Computed values

We ran HSE06 hybrid DFT on the nitrogen-zinc pair (NO–ZnIn) in bixbyite diindium trioxide in No. 206 (charge -1, spin 1/2, on the In site with 6 O at a mean 2.19 Å, about C1 symmetry, nucleus: In with 1 N at 2.11 Å and 5 O at 2.20 to 2.23 Å, 2.11 Å from the atom with the most spin) and found that its NQCC of ¹¹⁵In is -216 MHz, its EFG asymmetry parameter η is 0.64, its Voronoi spin population of the atom is -0.007 electrons, its s-projected spin magnetization within the atom's PAW sphere is -0.008 electrons, its PAW-sphere p spin population of the atom is -0.007 electrons and its atomic d spin population ρ_d (PAW sphere) is 0.002 electrons.